Computed values

According to PET-OMAD-S+D3(BJ) (machine-learned potential), Pb2CdI6 (P-31m) (remark: without LO-TO splitting) has an ω_max(Γ) of 123 cm-1. According to r2SCAN+rVV10, SnWS3Se (P3m1) (remark: without LO-TO splitting) has an ω_max(Γ) of 367 cm-1.